HCOO(ads) on Rh(111) (1.9 CH3C5H4/nm² preadsorbed), periodic surface cell of 1.57 square nanometres / RPBE//rev-vdW-DF2 (remark: the same calculation in rev-vdW-DF2 missed its lab check on clean surfaces) / E_f [H2O(g)/CH4(g)/H2(g) reference]: 2.04 eV
Al(N(CH3)2)2 adsorbed on Al-terminated θ-CuAl2(001) precovered with 13.7 O per nm², periodic surface cell of 1.46 square nanometres / RPBE//rev-vdW-DF2 (remark: the same calculation in rev-vdW-DF2 missed its lab check on clean surfaces; the surface itself rearranges; the layer rearranges into a lower form than its reference; may include a further rebuilding of the surface) / E_form using solid Al and CH4, NH3 and H2 gases as references: 2.82 eV / E_ads − E_ads(clean surface), positive if weaker: -0.73 eV